First-principles data

| formula | space group | system | theory | remark | result |
|---|---|---|---|---|---|
| YNiPtB₂C | Cmme, no. 67 | (1,1) superlattice | r²SCAN | - | formation energy -0.66 eV per atom |
| K₂ScInO₄ | P3̄m1, no. 164 | (1,1) superlattice | SevenNet-0 (machine-learned potential) | - | volume 14.6 Å³ per atom |
| PuSn₂ | P6/mmm, no. 191 | - | GGA-PBEsol | - | volume 24.8 Å³ per atom |
| Nb3Rh | Pm-3n | - | LDA | doubtful: it includes the strain energy of another functional's geometry | formation energy -0.26 eV per atom |
| CaSn2Se3 | P-3m1 | - | HLE17 | - | hole mass (harmonic mean over directions) 0.248 m_e |
| ZnPbBi₂ | P4/mmm, no. 123 | - | MS-B86bl | - | theoretical band gap 0.00 eV |
| TaFe2Pt | P4/mmm | - | LDA | - | density of states within about 0.4 eV of the Fermi level 0.969 states/eV per atom; spin polarisation near the Fermi level -44.43 %; largest spin moment on one atom 1.473 μB |
| Co₄Al₃Si | P4/mmm, no. 123 | - | PBEsol+DMFT | - | theoretical band gap 0.00 eV |
| Rb2SrCaAsP | Pmm2 | 1 + 1 superlattice | r²SCAN | - | formation energy -0.95 eV per atom |
| BaSrSe₄Te₂ | P4̄, no. 81 | (1,1) superlattice | HSEsol | - | theoretical band gap 1.78 eV |
| Co₂CuPtNi₂Si₆ | Pc, no. 7 | (2,2) superlattice | r²SCAN | - | formation energy -0.26 eV per atom |
| NbNi | P4/mmm, no. 123 | - | SG4 | - | density of states within about 0.4 eV of the Fermi level 0.913 states/eV per atom |
| HfAuIn | F4̄3m, no. 216 | - | WC | - | volume 21.8 Å³ per atom |
| Zr₄CoRh | P4/nmm, no. 129 | (2,2) superlattice | r²SCAN | - | volume 19.0 Å³ per atom |
| Ca₂MoWO₈ | I4̄, no. 82 | (1,1) superlattice | r²SCAN | - | density 5.173 g/cm³; mean distance to the nearest neighbour 1.899 Å; lattice constant a 5.247 Å; lattice constant c 11.38 Å; mean distance from W to its 4 nearest neighbours 1.798 Å; mean distance from Mo to its 4 nearest neighbours 1.781 Å |
| La₂Cu₂Zn₄SiGe | Pmm2, no. 25 | (1,1) superlattice | r²SCAN | - | mean distance from Ge to its 5 nearest neighbours 2.518 Å |